Computed values

When the aqueous cleavage of the Si-N bond of SiF3-NHSiH3 (a cluster model of silicon nitride) by water (helped by ethylenediamine) (3 further explicit waters, etchant at 1 mol/L, associative path) is calculated with r²SCAN-D4/SMD//B3LYP-D4 (remark: this method missed its lab check; in ωB97M-V/SMD it lies below a neighboring minimum, so is no barrier from that side), the G_rel of the 4th TS (H transfer, 25 °C, zero at separated reactants) is -30.1 kJ mol⁻¹ and the free energy of TS5 (Si-N bond breaking) at 25 °C with respect to the separated reactants is -25.3 kJ mol⁻¹.